Calculated properties

According to LDA, AsS$_2$ (C2/m, No. 12) has a theoretical electronic band gap of 0.72 eV.
According to HSE06+BSE, CaAl$_2$B$_2$O$_7$ (R32, No. 155) has a binding energy E$_b$ of the lowest-energy direct exciton of 1.196 eV, an E$_{opt}$ (first bright exciton) of 5.330 eV and a real part of the complex refractive index at 589 nm with excitonic effects of 1.641.
According to r²SCAN+rVV10, 2H-niobium(IV) selenide (P6$_3$/mmc, No. 194) (under biaxial strain of +4.5% in the (0001) plane, other dimensions fixed) has a density of states within about 0.2 eV of the Fermi energy of 1.089 states/eV per atom, an E(ε) − E(0) of 52.17 meV atom⁻¹ and an average in-plane stress (tensile positive) of 7.439 GPa.
According to r²SCAN, intermetallic CrPb$_4$ (Im$\bar{3}$m, No. 229) (remark: not the ground state) has a theoretical electronic band gap of 0.00 eV.
According to PET-MAD-S 1.6 (machine-learned potential), TaTiSi2 (Pmn21) has a G$_{VRH}$ of 106.6 GPa, an isotropic Young's modulus in the Voigt–Reuss–Hill (VRH) scheme of 263.9 GPa, a polycrystalline Poisson's ratio ν (Hill average) of 0.238, a polycrystalline P-wave velocity of 6.227 km s⁻¹, a polycrystalline transverse sound velocity of 3.651 km s⁻¹ and a Debye temperature derived from elastic moduli of 490.9 K.
According to WC, intermetallic W$_5$Mo$_4$ (I4/mmm, No. 139) has a density of states within about 0.2 eV of the Fermi energy of 0.520 states/eV per atom.
According to GGA-PBEsol, silver cobalt palladium arsenide (AgCoPd$_2$As$_2$) (P$\bar{4}$m2, No. 115) has a magnetization M of 0.17 μ_B/atom.
At the r²SCAN level, ScNb2Al4 (I4/mmm) (on the lattice of ScW2Al4) shows a phonon-induced electrical resistivity parallel to the basal plane at 300 K of 21.00 μΩ-cm, a 300 K lattice-scattering resistivity along c of 15.89 μΩ-cm, an electron-phonon coupling constant λ of 0.260 and an electron MFP at 300 K of 10.50 nm.